Q: What does r²SCAN give for the fcc rhodium (111) junction containing 28.4 oxygen atoms per square nanometre at the interface (bottom-up stacking order, aligned close-packed rows, the two electrodes twinned with respect to each other) (remark: an idealized interface)?
A: The mean net Bader charge on interlayer O is -0.93 e and the minimum O-Rh distance is 1.99 Å.